PBEsol gives In₃Ga₂Al₂P₇ (space group R3m, rhombohedral) a computed VBM–CBM gap of 1.0 eV.